When thermal ALD of Mo on Mo(110) using Mo(PhMe)2 followed by N₂H₄ (doses: 10 Pa for 2 s then 100 Pa for 10 s, with 5 s purges) is calculated with a mean-field microkinetic model on optB88-vdW//rev-vdW-DF2 (worse than guessing on published processes) (remark: this model missed its lab check; the model has no sink for the precursor's carbon, so any that stays limits growth; saturation is unsure, as dense layers rebuild the surface; no growth of Mo, with solid C favoured; that may be false, as this functional puts deposition too far uphill), the net growth per cycle (GPC) of Mo at 300 °C is 0.00 atoms/nm².